formula; symmetry; functional; heat of formation [eV per atom]
Nd₂ZrSe₅; Pnma; r²SCAN; -1.98
FrW₃Cl₉; P-3; r²SCAN+U+rVV10; -1.13
Pd4Pt2Sn; C2/m; r²SCAN; -0.31
LaRh₅SnP₂; P4/mmm; r²SCAN; -0.85
Ag₂PbGeSe₄; I222; r²SCAN+rVV10; -0.32
Ba12SrAu7; R-3; r²SCAN; -0.57
Ta₃Ru; Immm; r²SCAN; -0.28
Ag₄Te; I4/m; r²SCAN; 0.04
Sc₆MnPd₅; Immm; r²SCAN; -0.75
MnFe₅Rh₆; Cmmm; r²SCAN; -0.28
C₂₀H₁₈N₂O₆; P-1; r²SCAN+rVV10; -0.26
Li₂Ti₂(PO₄)₃; Pbcn; r²SCAN+U; -2.81